Calculations on Mg2VPt9 (space group P4/mmm) with r2SCAN meta-GGA yield a volume of 15 Å³ per atom. With r²SCAN+rVV10, we obtain for RbNaPuBr6 (space group No. 163) an electron effective mass of 38.00 electron masses. Calculations on KAuUTe3 (space group Cmcm) with r²SCAN+rVV10 yield a volume of 32 Å³ per atom. Calculations on Nb4AuSnC2 (space group No. 187) with r2SCAN meta-GGA yield a plasma frequency of 3.69 eV, a rms Fermi velocity of 4.17 ×10⁵ m/s, a resistivity times mean free path of 16.2 ×10⁻¹⁶ Ω m², a lowest plasma frequency of 1.48 eV, a highest plasma frequency of 4.40 eV and a resistivity times mean free path along best axis of 11.5 ×10⁻¹⁶ Ω m². Calculations on Ca2RhAu3Ge4 (space group No. 115) with r2SCAN meta-GGA yield an electrons per atom (filled shells, Rh 4d) of 8.5, a band centre from the Fermi level (filled shells, Rh 4d) of -2.53 eV, an electrons per atom (filled shells, Au 5d) of 9.6, a band centre from the Fermi level (filled shells, Au 5d) of -5.51 eV, an electrons per atom (filled shells, Ge 4s) of 1.6 and a band centre from the Fermi level (filled shells, Ge 4s) of -8.82 eV. Calculations on ordered LaMg1.5Zn0.5 (space group No. 166) with r2SCAN meta-GGA yield a reflectance (450 nm) of 60 %, a reflectance (550 nm) of 70 %, a reflectance (633 nm) of 67 % and a reflectance (650 nm) of 67 %. Calculations on CrIrAl5 (space group No. 123) with r²SCAN + spin-orbit coupling yield a magnetic anisotropy constant of 2.82 MJ/m³, a magnetic anisotropy energy of 2.0 meV per magnetic atom, a magnetic anisotropy field of 21 T, a magnetic hardness parameter of 5.45, a bound on the energy product of 24 kJ/m³ and a spin magnetisation of 0.35 T. With r2SCAN meta-GGA, we obtain for YIrGa6 (space group P4/mmm) a unscreened plasma energy of free electrons of 5.32 eV, a least unscreened plasma energy over polarisations of 4.95 eV, a lowest plasmon of 14.68 eV, a plasmonic quality −ε1/ε2 at 633 nm of 0.04, a sunlight absorbed by an opaque piece of 37 % and a daylight through a 10 nm film of 19 %. Calculations on Ba2ThS4 (space group No. 55) with r²SCAN+rVV10 yield an electrons per atom (filled shells, Ba 5p) of 6.0, a band centre from the valence band top (filled shells, Ba 5p) of -11.57 eV, an electrons per atom (filled shells, Th 6d) of 2.2, an electrons per atom (filled shells, Th 5f) of 0.6, a band centre from the valence band top (filled shells, Th 5f) of -0.71 eV and an electrons per atom (filled shells, S 3p) of 5.1. Calculations on Ba2CaWO6 (space group No. 148) with r2SCAN meta-GGA yield a distance to the next valence band of 0.00 eV. With r2SCAN meta-GGA, we obtain for MoFe2Ni9 (space group P4/mmm) an interband ε2 (3 eV) of 20 and an interband ε2 (5 eV) of 5.9. Calculations on C6H4ClCu2N5 (space group No. 9) with r²SCAN+rVV10 yield a bulk modulus of 39 GPa. With r2SCAN meta-GGA, we obtain for La2Rh3AuSb4 (space group No. 115) a resistivity times mean free path along worst axis of 48.7 ×10⁻¹⁶ Ω m². With r²SCAN+rVV10, we obtain for C34H30N2NiO12 (space group No. 2) a nearest neighbours (H–O) of 0.98 Å, a nearest neighbours (H–C) of 1.08 Å, a nearest neighbours (C–O) of 1.24 Å, a nearest neighbours (N–C) of 1.34 Å, a nearest neighbours (C–C) of 1.35 Å and a nearest neighbours (Ni–O) of 2.05 Å. Calculations on Ag2MgZr2F14 (space group No. 12) with r2SCAN meta-GGA yield a hole mass (along b) of 1.8 m_e and a hole mass (at 5° from a) of 27 m_e. Calculations on MgVF5 (space group No. 14) with r²SCAN+U yield a calculated band gap of 1.9 eV.